First-principles data

## ZnGe2Cl6 [P-31m]
r²SCAN results
total magnetic moment per atom: 0.00 μ_B/atom

## V$_{3}$Tl$_{2}$O$_{7}$ [Cm]
r²SCAN+U results
remark: the magnetic order is undecided
total magnetic moment per atom: 0.00 μ_B/atom

## RbSbS$_{2}$ [Cc]
r²SCAN+rVV10 results
total magnetic moment per atom: 0.00 μ_B/atom

## Cd$_{3}$Pb$_{2}$O$_{7}$ [Cmc2$_{1}$]
r²SCAN results
total magnetic moment per atom: 0.00 μ_B/atom

## SnTi$_{2}$ZrBa$_{4}$O$_{12}$ [R$\bar{3}$m]
HSE06 results
total magnetic moment per atom: 0.00 μ_B/atom

## magnesium nitride (Mg$_{3}$N$_{2}$) [C2/m]
r²SCAN results
total magnetic moment per atom: 0.00 μ_B/atom

## ordered Cd$_{0.5}$Zn$_{0.5}$AsP [C222$_{1}$]
r²SCAN results
total magnetic moment per atom: 0.00 μ_B/atom

## KHI$_{2}$ [Immm]
r²SCANh results
total magnetic moment per atom: 0.00 μ_B/atom

## InAgTeSe [I2$_{1}$2$_{1}$2$_{1}$]
r²SCAN+D4 results
total magnetic moment per atom: 0.00 μ_B/atom

## Sc$_{4}$SbSeBr$_{4}$ [P3m1]
r²SCAN results
total magnetic moment per atom: 0.00 μ_B/atom

## Ru$_{2}$TiO$_{6}$ [P2$_{1}$/c]
r²SCAN results
total magnetic moment per atom: 0.00 μ_B/atom

## Sc$_{7}$O$_{8}$ [Fm$\bar{3}$m]
GGA-PBEsol results
total magnetic moment per atom: 0.00 μ_B/atom

## B2S3 [Cc]
r²SCAN results
total magnetic moment per atom: 0.00 μ_B/atom

## Mn$_{7}$Co$_{2}$N$_{9}$ [C2/m]
r²SCAN results
total magnetic moment per atom: 0.00 μ_B/atom

## IrTe2 [P-3m1]
vdW-DF-cx results
total magnetic moment per atom: 0.00 μ_B/atom

## Mg2ZnSb2 [P3m1]
r²SCAN results
total magnetic moment per atom: 0.00 μ_B/atom